{"formula": "monoclinic BaTiTa2O8", "sg": "#12", "case": "in the BaTiV2O8 lattice", "xc": "HSE06", "nearest-neighbor distance averaged over all atoms [Å]": 1.904, "average distance from the Ta site to its 4 nearest neighbors [Å]": 1.837}